TlHgMg$_2$Li$_4$ [P$\bar{4}$m2, no. 115] by r2SCAN → nearest neighbours (Li–Mg) 2.88 Å, nearest neighbours (Mg–Hg) 2.88 Å, nearest neighbours (Li–Li) 2.89 Å, nearest neighbours (Li–Tl) 2.92 Å
ZnIn14Sn [P4/mmm] by r2SCAN → states at the Fermi level 0.43 per eV per atom